First-principles data

triclinic C12H14CoN4O4S2 (space group P-1) by r²SCAN+rVV10 → average volume per atom 11 A^3/atom
orthorhombic Ti4MnN2 (space group Cmcm) by r2SCAN → plasma energy ħω_p 2.10 eV, root mean square (RMS) electron velocity on the Fermi surface 2.43 ×10⁵ m/s, ρλ 29.8 ×10⁻¹⁶ Ω m², lowest free-carrier plasma energy 0.87 eV, largest principal plasma frequency 3.05 eV, ρλ product along the best axis 14.8 ×10⁻¹⁶ Ω m²
hexagonal Ti4AlC2Sb (space group P-6m2) by r2SCAN → L* 75, a* value 1, b* value 10, chroma in the CIE L*a*b* colour space 10
tetragonal Ba3Ag2 (space group I4/mmm) by r²SCAN+rVV10 (remark: metallic, and in good metals electrons carry most of the heat) → B/G 2.10, longitudinal elastic wave velocity (v_l) 2.46 km s⁻¹, transverse sound velocity 1.33 km s⁻¹, Debye-averaged speed of sound 1.49 km s⁻¹, Debye temperature 131 K, minimal lattice thermal conductivity (k_min) 0.25 W/m·K
orthorhombic RbCu4Cl7 (space group Pmn21) by r²SCAN+U+rVV10 → average volume per atom 23 A^3/atom
tetragonal Y5Ir4Zn (space group P4/mmm) by r2SCAN → average volume per atom 20 A^3/atom
tetragonal Th5Sc3 (space group P4/mmm) by r2SCAN → mean atoms-in-molecules (AIM) charge on Th -0.55 e, mean atoms-in-molecules (AIM) charge on Sc 0.91 e
trigonal BaVSbO6 (space group P-31c) by r2SCAN → average volume per atom 15 A^3/atom
BaTa4O11 (space group P6322) by r2SCAN (remark: elastically unstable) → elastic constant C11 177 GPa, elastic constant C12 226 GPa, elastic constant C13 123 GPa, elastic constant C33 415 GPa, elastic constant C44 99.5 GPa
Hf2TiNi2Pd2As4 (space group Pm) by r2SCAN → ρλ figure of merit along the worst transport axis 327 ×10⁻¹⁶ Ω m²
monoclinic Ni5Pt2Cu2 (space group C2/m) by r2SCAN → mean atoms-in-molecules (AIM) charge on Ni 0.17 e, mean atoms-in-molecules (AIM) charge on Pt -0.62 e, mean atoms-in-molecules (AIM) charge on Cu 0.20 e
BaCaGaGeN (space group P21/m) by r2SCAN → mean atoms-in-molecules (AIM) basin volume for Ba 27.0 Å3, mean atoms-in-molecules (AIM) basin volume for Ca 15.0 Å3, mean atoms-in-molecules (AIM) basin volume for Ga 18.7 Å3, mean atoms-in-molecules (AIM) basin volume for Ge 36.3 Å3, mean atoms-in-molecules (AIM) basin volume for N 19.1 Å3
tetragonal NbIr3In2 (space group P4/mmm) by r2SCAN → ε_2^inter(3 eV) 14, ε_2^inter(5 eV) 11
tetragonal Y2RuZn (space group P4/mmm) by r2SCAN → ε_2^inter(0.5 eV) 46, ε_2^inter(0.75 eV) 27, ε_2^inter(1 eV) 18, ε_2^inter(1.25 eV) 20, ε_2^inter(1.5 eV) 17, ε_2^inter(2 eV) 14
monoclinic Fe3Ni2Ir4 (space group C2/m) by r2SCAN → N(E_F) including spin-orbit coupling 0.86 per eV per atom, cohesive energy per atom with spin-orbit coupling (SOC) 5.44 eV atom⁻¹
orthorhombic Sr2AgNpS5 (space group Cmc21) by r2SCAN → hole effective mass along [001] 1.5 m₀, m*_h,a 2.8 m₀, b-axis hole effective mass 24 m₀